Computed values

crystal & symmetry & case & theory & mid-gap defect formation enthalpy ΔH_f(V_O) under extreme oxygen-poor growth conditions [eV] \\
\hline
ordered Rb1.5K0.5O & C2/m & point defect V_O & the study of a defect (r²SCAN, against HSE06's band edges) & 0.90 \\
InGa3O6 & P-1 & O vacancy & the study of a defect (r²SCAN, against HSE06's band edges) & -0.11 \\
KLiO & Cmce & O vacancy & the study of a defect (r²SCAN, against HSE06's band edges) & 1.52 \\
scheelite-type ScVO4 & I41/a & O vacancy & the study of a defect (r²SCAN, against HSE06's band edges) & 0.03 \\
Rb5NdO4 & Pmmn & point defect V_O & the study of a defect (r²SCAN, against HSE06's band edges) & 1.13 \\
Sc3IrO6 & R-3 & O vacancy & the study of a defect (r²SCAN, against HSE06's band edges) & 2.87 \\
Ca2MgO3 & P-3m1 & point defect V_O & the study of a defect (r²SCAN, against HSE06's band edges) & 0.10 \\
LiDyO2 & Pnma & point defect V_O & the study of a defect (r²SCAN, against HSE06's band edges) & 0.05 \\
LaAsO4 & I41/a & point defect V_O & the study of a defect (r²SCAN, against HSE06's band edges) & 0.69 \\